Ta-Ru compound Ta5Ru (space group P4/mmm, no. 123), (110)-oriented surface, 4.5 Å thick layer by DFT (PBEsol) → electronic density of states near the Fermi level (within about 0.2 eV) 1.286 states/eV per atom